DFT results

| compound | symmetry | functional | result |
|---|---|---|---|
| cubic Sc₆Ir₇Ga₁₆ | #225 | r²SCAN | lowest plasmon 16.64 eV |
| Pt2Si3 | P63/mmc | r²SCAN | lowest plasmon 19.28 eV |
| Ca3Cu2 | Cmc21 | r2SCAN+rVV10 | lowest plasmon 8.75 eV |
| CoS2 | Pa-3 | r²SCAN | lowest plasmon 22.86 eV |
| TaNiTe2 | Pmna | r2SCAN+rVV10 | lowest plasmon 18.35 eV; width of hyperbolic range 0.25 eV |
| orthorhombic NbWB | #63 | r²SCAN | lowest plasmon 23.09 eV; width of hyperbolic range 0.00 eV |
| cubic LiMgPtSb | #216 | r²SCAN | lowest plasmon 16.08 eV |
| antiperovskite Fe₃SnC | #221 | r²SCAN | lowest plasmon 16.38 eV |
| orthorhombic Rh₃Te₂ | #63 | r²SCAN | lowest plasmon 21.72 eV |
| tetragonal Co₄Al₃Si | #123 | r²SCAN | lowest plasmon 21.00 eV; width of hyperbolic range 0.00 eV |
| tetragonal ordered Fe₃Ge₀.₅Si₀.₅ | #123 | r²SCAN | lowest plasmon 19.07 eV; width of hyperbolic range 0.00 eV |
| monoclinic Zr₂IrGa | #11 | r²SCAN | lowest plasmon 15.70 eV; width of hyperbolic range 0.00 eV |
| hexagonal HfRhGa | #189 | r²SCAN | lowest plasmon 15.88 eV; width of hyperbolic range 0.00 eV |
| rhombohedral Mn₂Co₄GaSi | #166 | r²SCAN | lowest plasmon 17.63 eV; width of hyperbolic range 0.00 eV |
| hexagonal SrRh₆As₄ | #187 | r²SCAN | lowest plasmon 18.60 eV; width of hyperbolic range 0.00 eV |
| Hf5Sn4 | P63/mcm | r²SCAN | lowest plasmon 16.52 eV; width of hyperbolic range 0.00 eV |
| orthorhombic TiW | #38 | r²SCAN | lowest plasmon 10.19 eV |
| Pt3Ge2 | Pnma | r²SCAN | lowest plasmon 18.73 eV; plasmonic quality −ε1/ε2 at 633 nm 0.06 |
| CoNiP | F-43m | r²SCAN | lowest plasmon 21.84 eV |
| monoclinic RhPt₃Sb₄ | #10 | r²SCAN | lowest plasmon 17.48 eV |
| orthorhombic MoRu₆Al₅ | #71 | r²SCAN | lowest plasmon 23.13 eV; width of hyperbolic range 0.00 eV |
| monoclinic TaW | #8 | r²SCAN | lowest plasmon 22.76 eV; width of hyperbolic range 0.00 eV |
| rhombohedral Ti₅Sn₂N₃ | #166 | r²SCAN | lowest plasmon 14.27 eV; width of hyperbolic range 0.00 eV |
| TaGa2Al | I-4m2 | r²SCAN | lowest plasmon 16.10 eV; width of hyperbolic range 0.00 eV |